We ran PET-MAD-S 1.6 (machine-learned potential) on W4GeC [P2/c] and found that its volume is 15.4 Å³/atom.

When Ca6HfS8 [Fm-3m] (+3% uniaxial strain along [111]) is calculated with r2SCAN, the mean electron mass is 0.58 m_e.

When Au2In2Bi [P-3m1] is calculated with rMS-RPBEl, the volume is 25.0 Å³/atom.

When Ca3Ag4In2 [C2/m] (-2.4% uniaxial strain along [100]) is calculated with r2SCAN, the calculated band gap is 0.00 eV.

When Fe5Zn [Cmmm] is calculated with r2SCAN, the spin polarisation near the Fermi level is -38.76 % and the largest spin moment on one atom is 2.748 μB.

We ran HSE06 on ZrTaAu8 [Cmmm] and found that its volume is 17.9 Å³/atom.

We ran PBEsol+DMFT on Fe2Te3 [R-3] and found that its largest lasting moment of a d shell in the paramagnet is 1.261 μB, its largest instantaneous moment of a d shell is 2.051 μB and its mass enhancement of the quasiparticles is 1.999.

When C28H26N4S4 [P-1] (at 4.5 GPa) is calculated with r2SCAN+D3(BJ) (remark: without LO-TO splitting), the top optical phonon is 3159 cm-1.